tetragonal La<sub>4</sub>Cu<sub>3</sub>Sb<sub>8</sub> (P-4m2) by r2SCAN+rVV10 -> ratio of absorption cross-section to particle volume for a small sphere suspended in water at wavelengths of 400 to 700 nm 14 μm²/μm³, ratio of absorption cross-section to particle volume for a small sphere suspended in water at wavelengths of 700 to 1350 nm 7.8 μm²/μm³